Within SevenNet-0 (machine-learned potential), Mg2OsH6 (Fm-3m, No. 225) (under biaxial strain of +2% in the (111) plane, other dimensions fixed) is found to have an energy relative to the unstrained cell of 4.302 meV/atom and a mean in-plane stress, positive in tension of 3.886 GPa.
HfTi5N6 (P-1, No. 2) (under biaxial strain of +2.4% in the (100) plane, other dimensions fixed) was studied in GFN1-xTB (tight binding), where its energy relative to the unstrained cell equals 18.39 meV/atom and its mean in-plane stress, positive in tension equals 10.76 GPa.
GaAlP2 (P3m1, No. 156) (+2% [1-100] uniaxial strain, lateral dimensions fixed) was studied in PET-OMAD-S (machine-learned potential), where its energy relative to the unstrained cell equals 3.434 meV/atom and its uniaxial stress, positive in tension equals 2.718 GPa.
rock-salt LaAs (Fm-3m) (+1.5% uniaxial strain along [110]) was studied in DFT-r2SCAN, where its energy relative to the unstrained cell equals 1.932 meV/atom and its uniaxial stress, positive in tension equals 1.421 GPa.
In4AlP5 (R3m, No. 160) (under biaxial strain of -3% in the (0001) plane, other dimensions fixed) was studied in DFT-PBE, where its energy relative to the unstrained cell equals 24.23 meV/atom and its mean in-plane stress, positive in tension equals -5.333 GPa.
Within PET-OMat-S (machine-learned potential), TaV2W3 (Cmmm, No. 65) (-0.75% [100] uniaxial strain) is found to have an energy relative to the unstrained cell of 0.650 meV/atom and a uniaxial stress, positive in tension of -1.775 GPa.
BiSbS3 (R3m) (+3% uniaxial strain along [1-100]) was studied in vdW-DF-cx, where its energy relative to the unstrained cell equals 4.882 meV/atom and its uniaxial stress, positive in tension equals 2.119 GPa.
Hf3TiO8 (P2/m, No. 10) (biaxially strained by +0.5% in the (100) plane) was studied in SCAN, where its energy relative to the unstrained cell equals 0.549 meV/atom and its mean in-plane stress, positive in tension equals 1.677 GPa.
A15 Nb3Sb (+1% [110] uniaxial strain) was studied in DFT-PBE, where its energy relative to the unstrained cell equals 1.156 meV/atom and its uniaxial stress, positive in tension equals 2.034 GPa.
Within MACE-MPA-0 (machine-learned potential), Ti6GaBSb (P-6, No. 174) (+1% [0001] uniaxial strain, lateral dimensions fixed) is found to have an energy relative to the unstrained cell of 0.885 meV/atom and a uniaxial stress, positive in tension of 1.744 GPa.
K6ZnTe4 (P63mc, No. 186) (biaxially strained by +1% in the (0001) plane) was studied in PET-MAD-S 1.6 (machine-learned potential), where its energy relative to the unstrained cell equals 0.605 meV/atom and its mean in-plane stress, positive in tension equals 0.273 GPa.
Within GFN1-xTB (tight binding), ZrTi4N5 (I4/m) (+2.4% uniaxial strain along [100]) is found to have an energy relative to the unstrained cell of 5.058 meV/atom and a uniaxial stress, positive in tension of 6.658 GPa.